First-principles data

Within PBEsol, Ca2Ir3Sn (R-3m) is found to have a volume of 18.8 Å3/atom.

Ta₄NbC₄ (No. 87) was studied in MACE-MPA-0 (machine-learned potential), where its elastic stiffness constant C44 equals 144.2 GPa, its VRH Poisson's ratio equals 0.267, its polycrystalline longitudinal elastic wave velocity v_l equals 6.263 km s⁻¹, its shear sound speed (polycrystalline) equals 3.531 km s⁻¹ and its Debye temperature Θ_D from the average sound velocity equals 508.4 K.

InSeS (No. 14) was studied in TASK, where its theoretical VBM–CBM gap equals 2.35 eV.

Within LDA, Sn7Pb2Si5 (R3m) (remark: doubtful: it includes the strain energy of another functional's geometry) is found to have an E_f of 0.23 eV atom⁻¹.